densified a-SiO2, one Xe atom, transition-state structure in the ring of 9 Si and 9 O forming one cell's limiting constriction, whose centre lies 1.64 Å from the nearest atom of the undistorted network, shortest contact 2.68 Å from guest Xe to host O
functional: r2SCAN+rVV10
remark: the glass is a bond-switching model
highest harmonic frequency from the guest-only partial Hessian: 190 cm^-1
2nd highest guest harmonic frequency in the frozen-host approximation: 100 cm^-1

amorphous organosilicate dielectric (SiCOH) averaging 0.67 methyl groups per silicon atom (simulated as Si27C18O45H54), one NH3 molecule, at the transition state in the bottleneck of one cell, centered 2.18 Å from the nearest atom of the unperturbed glass, shortest contact H···H 2.12 Å
functional: r2SCAN+rVV10
remark: the glass is a bond-switching model
7th largest harmonic wavenumber of the guest species with the host immobilized: 270 cm^-1
8th largest harmonic wavenumber of the guest species with the host immobilized: 210 cm^-1
9th largest harmonic wavenumber of the guest species with the host immobilized: 170 cm^-1
10th largest harmonic wavenumber of the guest species with the host immobilized: 160 cm^-1
11th largest harmonic wavenumber of the guest species with the host immobilized: 120 cm^-1

borophosphosilicate glass (BPSG) with 3 B and 2 P atoms per 14 Si atoms (Si28B6P4O75 cell), one H2O molecule, transition-state geometry, one cell's bottleneck, ring composition 5 Si, 1 B, 1 P, 7 O, center 2.12 Å from the nearest unperturbed host atom, shortest guest–host distance 1.91 Å (H–O)
functional: r2SCAN+rVV10
remark: the glass is a bond-switching model; a lower path may be missing
7th largest harmonic wavenumber of the guest species with the host immobilized: 270 cm^-1
8th largest harmonic wavenumber of the guest species with the host immobilized: 240 cm^-1